First-principles data

N on Si's site with added H near the interface of pseudomorphic Si0.75Ge0.25 on Si(001), at a depth of 0.3 Å in the Si0.75Ge0.25 from interface 1
functional: HSE06
remark: one site in one model; this method missed its lab check
isotropic HFCC (73Ge) of the atom with the largest spin population, charge state +1: -26.0 MHz